DFT results

compound; space group; system; functional; result
Zr2ZnIn (100) surface; I4/mmm; 8.7-Å-thick slab; DFT (r2SCAN); "average distance from each atom to its closest neighbor 2.952 Å; vertical distance between the film's topmost and bottommost nuclei 6.832 Å; closest atom–atom distance 2.936 Å"
HgAlSCl; P3m1; -; HSE06+D3(BJ); "computed largest eigenvalue gap in the neighborhood of the Fermi level 1.709 eV; computed E_LUMO − E_HOMO 1.709 eV"
NbWSi3C5; P3m1; P dopant on a C site (P_C) (site 4 of 5), site fraction 1/20; hybrid DFT (HSE06); density of electronic states g(E) within roughly 0.4 eV on either side of the Fermi level 0.263 states/eV per atom
CaLa2CoBi; P4/mmm; -; r2SCAN+rVV10; density of electronic states g(E) within roughly 0.4 eV on either side of the Fermi level 0.535 states/eV per atom